| Compound | Space group | System | Theory | Result |
|---|---|---|---|---|
| orthorhombic TeSO4 | #46 | - | r²SCAN | percent expansion of the a axis for 1% volume expansion 0.08; Δb/b (%) per 1% ΔV/V 0.32; percent change in lattice parameter c per 1% change in volume 0.60 |
| monoclinic Pt2GeO6 | #12 | temp. 600 K | r²SCAN+rVV10 | cubic force at classical thermal amplitudes (% of harmonic) 16; percentage contribution of four-phonon processes to the scattering of heat-carrying phonons 7; percent of lattice heat conduction due to interband phonon tunneling 1 |